DFT results

## Ta(NtBu)(NEt2)3 adsorbed on bare Pt(111), 0.60 intact molecules per nm²
vdW-DF2 results
minimum Ta-Pt distance between adsorbate Ta and surface Pt: 2.88 Å